Simulation summary

monoclinic CrH6Li3 (C2/m) / HSE06 hybrid DFT (remark: doubtful: it includes the strain energy of another functional's geometry) / energy of formation -0.30 eV/atom
orthorhombic Nb8Pt (Fmmm) / HSE06 hybrid DFT / energy of formation -0.21 eV/atom
orthorhombic Mg6S5Se (C222) / DFT (PBEsol) / energy of formation -1.38 eV/atom
orthorhombic Al3Ca2Ga5 (Amm2) / DFT-LDA (remark: doubtful: it includes the strain energy of another functional's geometry) / energy of formation -0.32 eV/atom